Simulation summary

Within MACE-MPA-0 (machine-learned potential), D023 HfAl3 (space group I4/mmm, #139) is found to have an atomic volume of 16.9 Å^3/atom.
Within SevenNet-l3i5 (machine-learned potential), Ag2PdGeO4 (space group I-4m2, #119) is found to have an atomic volume of 12.7 Å^3/atom.